First-principles data

Formula & Space group & Case & Method & Remark & Near-Fermi-level density of states (DOS, window half-width ≈ 0.4 eV) [states/eV per atom] \\
\hline
Y$_2$IrRh & Fm$\bar{3}$m & - & optB88-vdW & - & 0.420 \\
Ti$_2$V$_2$C$_3$N & R$\bar{3}$m & $\mathrm{Fe_{V}}$ center, 1 of 8 replaced & r2SCAN+SOC & - & 0.377 \\
CaCu$_4$Al$_7$Pb & P1 & far configuration & HSE06 & doubtful: the cells may differ in a second way, such as a distortion that only some of them made, so their differences needn't come from the stated change & 0.235 \\
1T-HfTe$_2$ & - & - & HSE06 & - & 0.125 \\
ScZr$_2$P & Cmcm & - & MS-PBEl & - & 0.856 \\
Mg$_2$Pd$_9$Au & P4/mmm & $\mathrm{Au_{Mg}}^{×}$ center, supercell of 24 atoms & HSE06 & - & 0.655 \\
Hf4AlP & I422 & - & LDA & - & 0.519 \\
MgSc$_2$Ge$_2$ & P4/mbm & $\mathrm{C_{i}}^{×}$ center, supercell of 30 atoms & PBEsol & - & 0.378 \\